Computed values

formula; space group; case; method; O vacancy migration barrier along the lowest-energy path [eV]
In3RhO6; Ia-3, #206; ion: O, by: vacancy, directions: 1; r²SCAN (on a learned potential's structures, which DFT didn't relax again where its forces were small, with any size correction from that potential's own relaxations); 0.97